Zr₃NbPd₈ (C2/m) by DFT-PBEsol → formation energy from the elements -0.68 eV atom⁻¹
Al3InP2Sb2 (Cm) by OFR2 → energy of mixing ΔE_mix (reference states: Al₂PSb and In₂PSb, both in space group Cm) 14.75 meV/atom
Sc4P3S (Pm-3m) by DFT-PBEsol → vL (polycrystal) 7.556 km/s, transverse sound velocity vt of the polycrystalline aggregate 4.492 km/s, θD from elastic constants 567.4 K
Nb2BAs (P63/mmc) by DFT (LDA) → density of states within about 0.2 eV of the Fermi energy 0.294 states/eV per atom